crystal & space group & case & theory & E$_f$(V_O) at the surface [eV] \\
\hline
orthorhombic NaBiO$_3$ & Pnma, no. 62 & element: O & DFT (r2SCAN) & -0.72 \\
orthorhombic NiMoO(PO$_4$)$_2$ & Pnma, no. 62 & - & r2SCAN+U & 1.82 \\
monoclinic Sr$_6$CuNi$_4$O$_{15}$ & C2, no. 5 & element: O, face: (1 0 1) & DFT (r2SCAN) & 1.30 \\
orthorhombic Gd$_2$Th$_2$UO$_{10}$ & Immm, no. 71 & - & DFT (r2SCAN) & 2.76 \\